DFT results

| crystal | system | method | remark | result |
|---|---|---|---|---|
| aqueous cleavage of the Si-O bond of Si(CH2SiH3)(OH)2-OSiH3 (a cluster model of a low-k film or a silane's monolayer) by water | associative pathway in pure water, 3 extra explicit H2O | ωB97M-V/SMD//B3LYP-D4 | this method missed its lab check | gas-phase ΔE<sub>el</sub> part of the activation Gibbs energy at 25 °C 24.3 kJ/mol; continuum solvation correction ΔΔG_solv to the free-energy barrier at 25 °C 10.0 kJ/mol; zero-point vibrational energy (ZPVE) contribution to the Gibbs energy of activation at 25 °C 15.0 kJ/mol; thermal enthalpy contribution to the Gibbs free energy of activation at 25 °C -6.2 kJ/mol; entropic contribution (−TΔS‡) to the Gibbs free energy of activation at 25 °C 59.1 kJ/mol |
| CHCHCHCHCHO* + O* → CCHCHCHCHO* + OH* on Ni(111) | - | r2SCAN+rVV10//rev-vdW-DF2 | the same calculation in rev-vdW-DF2 missed its lab check | activation energy E<sub>a</sub> (reference: reactants adsorbed separately) 1.29 eV |